DFT results

We ran r²SCAN on La2W3O12 (lanthanum(III) tungstate) in C2/c, no. 15 and found that its vibrational free energy (50 K) is 68 meV/atom, its vibrational free energy (100 K) is 66 meV/atom, its vibrational free energy (200 K) is 53 meV/atom, its vibrational free energy (298 K) is 34 meV/atom, its vibrational free energy (600 K) is -62 meV/atom and its vibrational free energy (1000 K) is -243 meV/atom.
We ran r²SCAN+rVV10 on Ag2S2SnTe2Zn in Fmm2, no. 42 and found that its vibrational free energy (50 K) is 24 meV/atom, its vibrational free energy (100 K) is 17 meV/atom, its vibrational free energy (200 K) is -10 meV/atom, its vibrational free energy (298 K) is -49 meV/atom, its vibrational free energy (600 K) is -209 meV/atom and its vibrational free energy (1000 K) is -482 meV/atom.
When alpha-HgI2 in P42/nmc is calculated with r²SCAN+rVV10, the vibrational free energy (50 K) is 9 meV/atom, the vibrational free energy (100 K) is -5 meV/atom, the vibrational free energy (200 K) is -47 meV/atom, the vibrational free energy (298 K) is -102 meV/atom, the vibrational free energy (600 K) is -314 meV/atom and the vibrational free energy (1000 K) is -656 meV/atom.
We ran r²SCAN+rVV10 on CuC2NH2Br in P-1, no. 2 and found that its vibrational free energy (50 K) is 158 meV/atom, its vibrational free energy (100 K) is 155 meV/atom, its vibrational free energy (200 K) is 143 meV/atom, its vibrational free energy (298 K) is 126 meV/atom, its vibrational free energy (600 K) is 47 meV/atom and its vibrational free energy (1000 K) is -100 meV/atom.
When CuF7KZr in Cmcm, no. 63 is calculated with r²SCAN, the vibrational free energy (50 K) is 49 meV/atom, the vibrational free energy (100 K) is 46 meV/atom, the vibrational free energy (200 K) is 32 meV/atom, the vibrational free energy (298 K) is 9 meV/atom, the vibrational free energy (600 K) is -100 meV/atom and the vibrational free energy (1000 K) is -303 meV/atom.
We ran r²SCAN on ABW-type AlO4RbSi and found that its vibrational free energy (50 K) is 83 meV/atom, its vibrational free energy (100 K) is 81 meV/atom, its vibrational free energy (200 K) is 70 meV/atom, its vibrational free energy (298 K) is 52 meV/atom, its vibrational free energy (600 K) is -35 meV/atom and its vibrational free energy (1000 K) is -202 meV/atom.
When As2Co2La in I4/mmm, no. 139 is calculated with r²SCAN, the vibrational free energy (50 K) is 31 meV/atom, the vibrational free energy (100 K) is 27 meV/atom, the vibrational free energy (200 K) is 8 meV/atom, the vibrational free energy (298 K) is -22 meV/atom, the vibrational free energy (600 K) is -156 meV/atom and the vibrational free energy (1000 K) is -393 meV/atom.
When ZnInGaSe4 in I-4 is calculated with r²SCAN+rVV10, the vibrational free energy (50 K) is 27 meV/atom, the vibrational free energy (100 K) is 22 meV/atom, the vibrational free energy (200 K) is 0.0 meV/atom, the vibrational free energy (298 K) is -34 meV/atom, the vibrational free energy (600 K) is -179 meV/atom and the vibrational free energy (1000 K) is -432 meV/atom.
When AlGa4Sb5 in R3m, no. 160 is calculated with r²SCAN+rVV10, the vibrational free energy (50 K) is 28 meV/atom, the vibrational free energy (100 K) is 23 meV/atom, the vibrational free energy (200 K) is 1 meV/atom, the vibrational free energy (298 K) is -33 meV/atom, the vibrational free energy (600 K) is -178 meV/atom and the vibrational free energy (1000 K) is -430 meV/atom.
When perovskite F3RbV is calculated with r²SCAN+U, the vibrational free energy (50 K) is 42 meV/atom, the vibrational free energy (100 K) is 39 meV/atom, the vibrational free energy (200 K) is 24 meV/atom, the vibrational free energy (298 K) is -1 meV/atom, the vibrational free energy (600 K) is -117 meV/atom and the vibrational free energy (1000 K) is -330 meV/atom.
When CsBeCrSe3 in Cmcm is calculated with r²SCAN+rVV10, the vibrational free energy (50 K) is 35 meV/atom, the vibrational free energy (100 K) is 30 meV/atom, the vibrational free energy (200 K) is 10 meV/atom, the vibrational free energy (298 K) is -20 meV/atom, the vibrational free energy (600 K) is -156 meV/atom and the vibrational free energy (1000 K) is -393 meV/atom.
When CrCu3O6 in R-3, no. 148 is calculated with r²SCAN, the vibrational free energy (50 K) is 62 meV/atom, the vibrational free energy (100 K) is 60 meV/atom, the vibrational free energy (200 K) is 51 meV/atom, the vibrational free energy (298 K) is 35 meV/atom, the vibrational free energy (600 K) is -54 meV/atom and the vibrational free energy (1000 K) is -227 meV/atom.
We ran r²SCAN+U on CoMnV4O12 in P1 and found that its vibrational free energy (50 K) is 73 meV/atom, its vibrational free energy (100 K) is 71 meV/atom, its vibrational free energy (200 K) is 61 meV/atom, its vibrational free energy (298 K) is 44 meV/atom, its vibrational free energy (600 K) is -44 meV/atom and its vibrational free energy (1000 K) is -214 meV/atom.
When Cu2Na2S4Zr in C2/m, no. 12 is calculated with r²SCAN, the vibrational free energy (50 K) is 33 meV/atom, the vibrational free energy (100 K) is 29 meV/atom, the vibrational free energy (200 K) is 11 meV/atom, the vibrational free energy (298 K) is -18 meV/atom, the vibrational free energy (600 K) is -149 meV/atom and the vibrational free energy (1000 K) is -381 meV/atom.
We ran r²SCAN+rVV10 on As2BRb3 in C2/c, no. 15 and found that its vibrational free energy (50 K) is 29 meV/atom, its vibrational free energy (100 K) is 20 meV/atom, its vibrational free energy (200 K) is -11 meV/atom, its vibrational free energy (298 K) is -52 meV/atom, its vibrational free energy (600 K) is -220 meV/atom and its vibrational free energy (1000 K) is -502 meV/atom.
When Br4CsRbZn in P21/m, no. 11 is calculated with r²SCAN+rVV10, the vibrational free energy (50 K) is 14 meV/atom, the vibrational free energy (100 K) is 4 meV/atom, the vibrational free energy (200 K) is -32 meV/atom, the vibrational free energy (298 K) is -80 meV/atom, the vibrational free energy (600 K) is -271 meV/atom and the vibrational free energy (1000 K) is -584 meV/atom.